First-principles data

Compound & Space group & Theory & Result \\
\hline
SrPdAl$_{3}$ & I4mm & PBEsol & density of states within about 0.2 eV of the Fermi level 0.461 states/eV per atom; shear modulus (Hill average) 37.20 GPa; Young's modulus (Hill average) 95.62 GPa; elastic constant C11 125.7 GPa; elastic constant C12 29.29 GPa; elastic constant C13 60.49 GPa \\
Y6SnSiC2 & Fm-3m & WC & density of states within about 0.2 eV of the Fermi level 0.404 states/eV per atom \\